Calculated properties

Compound; Symmetry; System; Method; Magnetic moment per atom [μB/atom]
monoclinic Sc2CrF8; C2/m, monoclinic; (110) slab, 10.2 Å film; PBEsol; 0.36